Simulation summary

aluminium (space group Fm-3m), brittle cleavage along a (111) sheet of Pb solutes occupying Al lattice sites, 3.63 Pb per nm² or 1 per 4 primitive cells of the plane, neutral cell, cut between atomic planes 2.30 Å apart; PBEsol on rescaled r2SCAN geometries (remark: the same calculation in r2SCAN missed its lab check); change in relaxed work of separation per Pb atom (bulk-to-surface segregation energy, negative if embrittling) -1.66 eV; relative change in relaxed work of separation with respect to the pure crystal -48.7 %